Formula & Symmetry & System & Method & Result & experiment \\
\hline
6H-SiC & P6_3mc & - & r²SCAN & ρ_calc 3.22 g/cm^3; energy relative to the most stable decomposition products -300 meV atom⁻¹; E_coh per atom 6.44 eV atom⁻¹ & density 3.211 g/cm³ (6H, 293 K), cohesive energy 6.34 eV per atom (6H) \\
tetragonal NaCuTe2 & P4/nmm & - & r²SCAN & B0 31 GPa & - \\
tetragonal Cd3BeSe4 & I-42m & - & HSE & theoretical electronic band gap 2.07 eV & - \\
orthorhombic Hg2CdSe3 & Imm2 & - & r2SCAN+rVV10 & elongation of the equilibrium morphology 1.01; flatness of the crystal's equilibrium form 1.14; percentage of total facet area from the dominant form in the equilibrium morphology 43 %; mean surface energy of the equilibrium morphology 0.35 J m-2; E_f of a 5 nm nanoparticle -0.310 eV atom⁻¹; Wulff crystal sphericity 0.93 & - \\
tetragonal Hg2Cd3SeS4 & I-4m2 & - & a search for surface states (r2SCAN) & theoretical electronic gap of the surface 0.50 eV & - \\
rhombohedral Ru4Ir3 & R-3m & (10-14) slab & r²SCAN & E_surf 3.06 J m-2 & - \\
tetragonal Y4Mg3Zn & P4/mmm & (001) slab & r2SCAN+rVV10 & E_surf 1.10 J m-2 & - \\
trigonal BiGeTe3 & P-31m & - & G0W0@r2SCAN & theoretical electronic energy gap Eg in the G0W0 approximation 0.84 eV & - \\